DFT results

Calculations on orthorhombic C8H4IO3Re [P2_12_12_1] with r2SCAN+rVV10 yield a distance between the nearest hydrogen and carbon atoms of 1.08 Å, a distance between the nearest carbon and oxygen atoms of 1.16 Å, a shortest C–C distance of 1.42 Å, a distance between the nearest rhenium and carbon atoms of 1.89 Å and a distance between the nearest carbon and iodine atoms of 2.08 Å. With r²SCAN, we obtain for orthorhombic Eu2AlSbO7 [Imma] a distance between the nearest aluminum and oxygen atoms of 1.95 Å, a distance between the nearest antimony and oxygen atoms of 1.97 Å and a distance between the nearest europium and oxygen atoms of 2.19 Å.